silicon vacancy near the interface between SiO<sub>2</sub> and Si(001) in model 3, Δz = 0.5 Å into Si from interface 1, site with coordination 4 (all Si) by TASK (remark: one site in one model; one charge is only metastable; includes a wider rearrangement of the stack; the same calculation in HSE06 missed its lab check) => Fermi energy relative to the Si VBM at which charge states 0 and -1 are equally stable 1.91 eV
a Si vacancy near the interface of Si3N4 on Si(001), 3.8 Å into the Si from interface 1, at a site bonded to 4 Si by HISS (remark: one site in one model; the defect moves or rebonds away from this site; includes a wider rearrangement of the stack; its rebonding leaves an atom further out short of a bond; not converged with the cell's size; the same calculation in HSE06 missed its lab check) => Fermi energy relative to the Si VBM at which charge states -1 and -2 are equally stable 1.31 eV
O vacancy near the interface of a Hf<sub>0.5</sub>Zr<sub>0.5</sub>O<sub>2</sub> and SiO<sub>2</sub> bilayer on Si(001), Hf<sub>0.5</sub>Zr<sub>0.5</sub>O<sub>2</sub> outermost, 0.9 Angstrom into the amorphous SiO<sub>2</sub> layer from interface 2, the first SiO<sub>2</sub>–Hf<sub>0.5</sub>Zr<sub>0.5</sub>O<sub>2</sub> interface, site bonded to 1 Si + 1 Zr by HISS (remark: one site in one model; a metastable level in HSE06; the same calculation in HSE06 missed its lab check) => Fermi energy relative to the Si VBM at which charge states +1 and 0 are equally stable 0.26 eV
interstitial C near the interface of HfO2/SiO2 on Si(001) (model 2), 0.1 Å into the amorphous SiO2 from interface 3, the second interface of SiO2 with HfO2, bonded to 2 O + 1 Si at charge +2, bonded to 1 Hf + 1 O + 1 Si at charge -1 by TASK (remark: one site in one model; a metastable level in HSE06; includes a wider rearrangement of the stack; not converged with the cell's size; the same calculation in HSE06 missed its lab check) => Fermi energy relative to the Si VBM at which charge states +2 and +1 are equally stable 0.49 eV